Formula  Symmetry  Case  Functional  Theoretical minimum direct energy gap [eV]
strontium dioxide  I4/mmm  at the lattice parameters of BaO2  GW (G0W0@PBE)  4.853